Task: estimate the r2SCAN+rVV10 result for NbLi2NaSe4 (space group C2, no. 5).
Answer: density 4.27 g/cm³, decomposition energy (negative if stable) 26 meV atom⁻¹ and atomization energy per atom 3.90 eV atom⁻¹

Task: estimate the r²SCAN result for Al2Ba2GeSi (space group Pmm2, no. 25).
Answer: density 4.22 g/cm³, decomposition energy (negative if stable) 2 meV atom⁻¹, atomization energy per atom 3.82 eV atom⁻¹ and electronic density of states at the Fermi level N(EF) 0.47 per eV per atom

Q: What does r²SCAN give for ZrYS2 (space group P63/mmc, no. 194)?
A: The density is 5.23 g/cm³, the decomposition energy (negative if stable) is 179 meV atom⁻¹, the atomization energy per atom is 5.81 eV atom⁻¹ and the electronic density of states at the Fermi level N(EF) is 0.63 per eV per atom.

Q: What does r²SCAN give for Tl2BaO4 (space group Pnma)?
A: The density is 9.35 g/cm³, the decomposition energy (negative if stable) is -27 meV atom⁻¹ and the atomization energy per atom is 3.95 eV atom⁻¹.

Task: estimate the r²SCAN result for NaP (space group P212121, no. 19).
Answer: density 2.11 g/cm³, decomposition energy (negative if stable) -21 meV atom⁻¹ and atomization energy per atom 2.74 eV atom⁻¹

Q: What does r²SCAN give for Re3Li2RbO12 (space group P213, no. 198) (nonmagnetic calculation)?
A: The density is 4.54 g/cm³ and the atomization energy per atom is 5.34 eV atom⁻¹.

Q: What does r²SCAN give for Nb2LiKO6 (space group R3, no. 146)?
A: The density is 4.34 g/cm³, the decomposition energy (negative if stable) is 57 meV atom⁻¹ and the atomization energy per atom is 5.96 eV atom⁻¹.

Q: What does vdW-DF-cx give for AuRbS (space group Cmcm, no. 63)?
A: The density is 5.98 g/cm³ and the decomposition energy (negative if stable) is -27 meV atom⁻¹.

Q: What does r²SCAN give for Sc2PtAu (space group P4/mmm)?
A: The density is 10.80 g/cm³, the decomposition energy (negative if stable) is 9 meV atom⁻¹, the atomization energy per atom is 5.37 eV atom⁻¹ and the electronic density of states at the Fermi level N(EF) is 0.60 per eV per atom.

Q: What does rev-vdW-DF2 give for MoWTe4 (space group P-6m2, no. 187)?
A: The density is 8.61 g/cm³ and the decomposition energy (negative if stable) is 12 meV atom⁻¹.

Task: estimate the r2SCAN+rVV10 result for Cs2AuScI6 (space group Fm-3m).
Answer: density 5.25 g/cm³, decomposition energy (negative if stable) 106 meV atom⁻¹ and atomization energy per atom 3.07 eV atom⁻¹

Task: estimate the r2SCAN+rVV10 result for Ga2PbSiS6 (space group P1, no. 1).
Answer: density 4.16 g/cm³, decomposition energy (negative if stable) 16 meV atom⁻¹ and atomization energy per atom 4.03 eV atom⁻¹

Task: estimate the r²SCAN result for InTlLi2 (space group F-43m, no. 216).
Answer: density 6.68 g/cm³, atomization energy per atom 2.18 eV atom⁻¹ and electronic density of states at the Fermi level N(EF) 0.158 per eV per atom

Q: What does r²SCAN give for YTeCl (space group Pmmn, no. 59)?
A: The density is 4.05 g/cm³, the decomposition energy (negative if stable) is 28 meV atom⁻¹ and the atomization energy per atom is 4.65 eV atom⁻¹.

Task: estimate the r²SCAN result for GaZn4Cu5 (space group P4/nmm, no. 129).
Answer: density 8.59 g/cm³, decomposition energy (negative if stable) 15 meV atom⁻¹, atomization energy per atom 2.93 eV atom⁻¹ and electronic density of states at the Fermi level N(EF) 0.21 per eV per atom

Task: estimate the r2SCAN+rVV10 result for La2RhAs (space group R-3m).
Answer: density 6.90 g/cm³, decomposition energy (negative if stable) 181 meV atom⁻¹, atomization energy per atom 5.46 eV atom⁻¹ and electronic density of states at the Fermi level N(EF) 0.04 per eV per atom

Q: What does r²SCAN give for Lu3Al (space group Pm-3m)?
A: The density is 9.32 g/cm³, the decomposition energy (negative if stable) is 42 meV atom⁻¹, the atomization energy per atom is 4.35 eV atom⁻¹ and the electronic density of states at the Fermi level N(EF) is 0.75 per eV per atom.

Q: What does r2SCAN+rVV10 give for CaCs2H4 (space group I4/mmm, no. 139)?
A: The density is 3.24 g/cm³, the decomposition energy (negative if stable) is -4 meV atom⁻¹ and the atomization energy per atom is 2.35 eV atom⁻¹.

Q: What does rev-vdW-DF2 give for L-SbOF (space group Pnma, no. 62)?
A: The density is 5.17 g/cm³.

Task: estimate the r²SCAN result for SrB2S4 (space group I422, no. 97).
Answer: density 2.88 g/cm³, decomposition energy (negative if stable) -17 meV atom⁻¹ and atomization energy per atom 4.81 eV atom⁻¹

Q: What does r²SCAN give for BaLi2GeO4 (space group P3121, no. 152)?
A: The density is 4.57 g/cm³, the decomposition energy (negative if stable) is 5 meV atom⁻¹ and the atomization energy per atom is 4.95 eV atom⁻¹.

Task: estimate the r²SCAN result for ZnNiCaSi2 (space group I-4m2, no. 119).
Answer: density 4.54 g/cm³, decomposition energy (negative if stable) 30 meV atom⁻¹, atomization energy per atom 4.00 eV atom⁻¹ and electronic density of states at the Fermi level N(EF) 0.34 per eV per atom

Q: What does r²SCAN give for In2Ca (space group P63/mmc, no. 194)?
A: The density is 5.52 g/cm³, the decomposition energy (negative if stable) is -119 meV atom⁻¹, the atomization energy per atom is 2.89 eV atom⁻¹ and the electronic density of states at the Fermi level N(EF) is 0.12 per eV per atom.

Q: What does r2SCAN+rVV10 give for Mg3K2SiAs4 (space group C222, no. 21)?
A: The density is 3.12 g/cm³, the decomposition energy (negative if stable) is 9 meV atom⁻¹ and the atomization energy per atom is 3.11 eV atom⁻¹.